Simulation summary

compound; space group; system; functional; remark; energy of substitution [eV]
CaV3Sb4; Fmmm; Nb replacing vanadium (site 1 of 2), 1 in 12; r2SCAN+SOC; doubtful: it includes the strain energy of another functional's geometry; -0.10
GeBi4Te7; P-3m1; Cd replacing Bi (site 2 of 2), 1 in 12; HSE; doubtful: it includes the strain energy of another functional's geometry; 0.42
PdAu; C2/m; Zn replacing Au, 1 in 18; r2SCAN+SOC; -; -1.03
Nb5Si3; Fmmm; Au replacing Nb (11-fold site), 1 in 20; r²SCAN; doubtful; 2.40
Hf5Rh4Zn; P4/mmm; Nb substituting for Hf (site 1 of 3), 1 in 20; r2SCAN+D3(BJ)+SOC; doubtful: it includes the strain energy of another functional's geometry; 1.25
Pt; I4/mmm; substitutional Y, 1 in 36; r2SCAN+SOC; doubtful: it includes the strain energy of another functional's geometry; -3.52
SbS; P-3m1; Si replacing Sb (site 2 of 3), 1 in 24; rVV10; -; 0.40
δ-AuSn; -; Mo replacing Au, 1 in 16; GAM; doubtful: it includes the strain energy of another functional's geometry; 2.08
GaAl5As5Sb; P3m1; Se substituting for Sb, 1 in 4; r2SCAN+rVV10; doubtful; -0.64
SrCo2C2; I4/mmm; Ni substituting for Co, 1 in 10; mBEEF; doubtful: it includes the strain energy of another functional's geometry; 0.46
RuFeTe4; P2/m; Bi replacing Te (3-fold site), 1 in 16; r2SCAN+rVV10; -; 0.92
Ta4MoS3Se7; Cm; N substituting for S (site 1 of 3), 1 in 9; r2SCAN+SOC; doubtful: it includes the strain energy of another functional's geometry; 1.49
HfCu2Si2; I4/mmm; Pb replacing Si, 1 in 10; AM05; doubtful: it includes the strain energy of another functional's geometry; 3.18
MgPtCuIn; F-43m; Pd replacing Cu, 1 in 8; r2SCAN+rVV10; -; -1.12
TiCoSi; P-62m; Nb replacing Ti, 1 in 9; GGA-PBEsol; -; 0.48
L12 TaRh3; Pm-3m; Na substituting for Ta, 1 in 8; DFT-LDA; doubtful: it includes the strain energy of another functional's geometry; 3.81
A15 Nb3Si; Pm-3n; Mg replacing Si, 1 in 8; mBEEF; doubtful: it includes the strain energy of another functional's geometry; 2.38
β-MgMoO4; C2/m; Sb replacing Mo (site 2 of 2), 1 in 4; DFT-LDA; doubtful: it includes the strain energy of another functional's geometry; 6.02
ordered Sn0.5Ge0.5Se; P3m1; Li replacing Ge (site 2 of 3), 1 in 9; DFT-LDA; doubtful: it includes the strain energy of another functional's geometry; -1.73
Mg2CdTe3; Cc; I replacing Te (site 1 of 3), 1 in 18; MACE-MPA-0+D3(BJ) (machine-learned potential); -; 0.11
Y2Ru2BSi2; C2/m; C replacing B, 1 in 4; optB88-vdW; doubtful: it includes the strain energy of another functional's geometry; 0.25
Sr3Au2Al7; C2/m; Sn replacing Al (7-fold site), 1 in 21; MACE-MPA-0 (machine-learned potential); -; -0.08
Ti4SnPN2; P-6m2; Zr replacing Ti (site 2 of 2), 1 in 16; DFT-LDA; doubtful: it includes the strain energy of another functional's geometry; 0.20
Cd4Hg2SeTe5; P3m1; P replacing Te (site 5 of 5), 1 in 15; GGA-PBEsol; -; 0.99
CdO; R3m; F substituting for O (site 1 of 3), 1 in 12; GGA-PBEsol; -; -1.18
LiNbO3-type LiUO3; -; Pb replacing Li, 1 in 8; vdW-DF2; doubtful: it includes the strain energy of another functional's geometry; 4.29
ordered HfSe1.4Te0.6; P3m1; vanadium replacing Hf (site 5 of 5), 1 in 15; rVV10; -; 1.87
Mo2S3Se; R3m; As substituting for Se (site 1 of 2), 1 in 6; SevenNet-l3i5 (machine-learned potential); doubtful: it includes the strain energy of another functional's geometry; 0.90
SnSi6C4Ge3; P1; B replacing Si (site 1 of 6), 1 in 18; DFT-LDA; doubtful: it includes the strain energy of another functional's geometry; 1.45
MgTiZn; P4/nmm; In replacing Mg, 1 in 8; r²SCAN; -; -0.01
Ba3Pt7B2; C2/m; C substituting for B, 1 in 6; GGA-PBEsol; -; 2.25
Sn5Te6; C2/m; In replacing Sn (site 1 of 3), 1 in 15; rVV10; -; -0.09